Simulation summary

Task: estimate the PET-OMat-S (machine-learned potential) result for a neutral silver vacancy defect (VAg) in AgCd2GaSe4 (Cm, No. 8) (32-atom cell, chemical potentials of the pure elements).
Answer: formation enthalpy 0.64 eV